Simulation summary

CsTlO2 in R-3m
functional: DFT-PBEsol
electron-phonon coupling λ with 0.1 electrons per atom: 1.11
logarithmic mean energy of the phonons that couple with 0.1 electrons per atom: 13.8 meV
superconducting temperature by anisotropic theory with 0.1 electrons per atom: 13.7 K
superconducting temperature with 0.1 electrons per atom: 13.5 K